Computed values

Calculations on the Ni(Ga) defect in monoclinic Ga2O3 (q = +1 defect at the Ga(oct) position) with GGA-PBEsol yield a shortest Ni–O interatomic distance of 1.88 angstrom, a spring constant for stretching between nickel and the closest oxygen atom of 8.2 eV/Å², a Ni–O distance (2nd to 4th nearest O atoms) of 1.90 angstrom, a k_stretch(Ni–O) for the 2nd–4th closest O atoms to Ni of 7.0 eV/Å², a nickel–oxygen separation for the 5th to 6th closest neighbouring oxygen atoms of 1.94 angstrom and a Ni–O stretching force constant for the 5th to 6th nearest O atoms of 5.0 eV/Å².